GaAl3PSbAs2 in No. 6 | r2SCAN meta-GGA | hole effective mass (harmonic mean over directions) 0.288 m0 | enthalpy of mixing ΔH_mix from the Pm end members GaAl3PAs3 and GaAl3PSb3 27.11 meV per atom
LiMnAs in No. 129, neutral V_Mn, 24 atoms per supercell | DFT (PBEsol) | electronic density of states near the Fermi level (within about 0.4 eV) 0.292 states/eV per atom | spin polarization P close to the Fermi level 31.29 % | cell spin magnetic moment 3.085 Bohr magnetons | maximum atom-resolved spin moment 3.349 Bohr magnetons
Fe2PtNi9 in No. 65, Al_Ni (site 4 of 4), dopant: Al, 11.1% | DFT (PBEsol) | length of lattice vector a 5.017 Å | b lattice parameter 14.99 Å | unit cell dimension c 3.563 Å | ⟨dNN⟩ (dopant site, 12-fold coordination) 2.508 Å | change in average atomic volume 1.764 %
Bi3SbSeTe5 in No. 8 | DFT-LDA (remark: doubtful: it includes the strain energy of another functional's geometry) | formation energy per atom -0.20 eV atom⁻¹
TiTaSi4 in Amm2 | DFT (PBEsol) | length of lattice vector a 3.572 Å | b lattice parameter 3.527 Å | unit cell dimension c 13.57 Å | density 6.628 g/cm^3 | average nearest-neighbor distance 2.502 Å | shortest interatomic distance 2.411 Å
SnSSe in No. 8, 2D slab, 2-layer | r2SCAN+D3(BJ) | cleavage energy Ecl 0.29 J/m2
(110)-oriented rutile zinc(II) fluoride surface in No. 136, d_slab = 6.8 Å | DFT (PBE) | valence band maximum below the vacuum level 8.49 eV
(100)-oriented NbMo2 surface in No. 69, d_slab = 7.9 Å | PET-OMAD-S (machine-learned potential) | surface energy γ 3.27 J/m2
HgZnO2 in Cmmm | SevenNet-l3i5 (machine-learned potential) | formation energy per atom -0.78 eV atom⁻¹
MoSnS4 in No. 187, Ta_Sn, 1 out of 4 | DFT-LDA | energy of substitution -2.91 eV
ordered In0.8Al0.2P in No. 8, neutral V_P (site 1 of 5), 30 atoms per supercell | r2SCAN meta-GGA | mean outward displacement of first-shell atoms from the defect site -0.274 Å | maximum host-atom displacement Δr_max 0.478 Å
spinel zinc gallium oxide in No. 227 | GFN1-xTB (tight binding) | V/N 11.7 Å3/atom
Cs3Y3N2 in No. 189, neutral V_Cs, 24-atom supercell, referenced to the pure elements | DFT-LDA (remark: doubtful: it includes the strain energy of another functional's geometry) | formation energy E_f 0.11 eV
Zr8N8Cl6IBr, 2D slab | DFT (PBEsol) | me* 0.31 m0
ordered Sn0.5Ge0.5Se in No. 26, 2D slab, 2-layer | DFT (PBEsol) (remark: doubtful) | CBM depth below vacuum 4.07 eV
(010)-oriented NbW surface in No. 67, d_slab = 9.2 Å | DFT (PBEsol) | E_vac − EF 4.70 eV